DFT results

[r²SCAN] W4CoNiB4 [Pmmm]: mean atomic volume = 10.2 Å³/atom
[r²SCAN] AlSiCN [P3m1]: total magnetic moment per atom = 0.00 μB/atom
[r²SCAN] Sc2NbSi2 [P4/mbm]: average energy of a set of vacancies = 2.79 eV
[r²SCAN] Ni5Pd7 [C2/m]: volumetric mass density = 10.72 g/cm3, E_hull (compound itself excluded from the hull) = 32 meV/atom, cohesive energy Ec = 4.32 eV atom⁻¹, density of states at the Fermi level = 0.79 per eV per atom
[r²SCAN] Fe8Ga [C2/m], (100) face: WF = 4.36 eV
[G₀W₀@r2SCAN, with spin-orbit coupling where it matters, at 300 K] InGa3O6 [P-1], start: r²SCAN, carriers: electrons: conduction-band density of states mass from G₀W₀ = 0.25 m_0
[r2SCAN+rVV10] ZrNb2Cl6 [P-1], (10-3) face: E_surf = 0.26 J m-2
[r2SCAN+rVV10] LiBiTeSe [R3m], (10-14) face: E_surf = 0.39 J m-2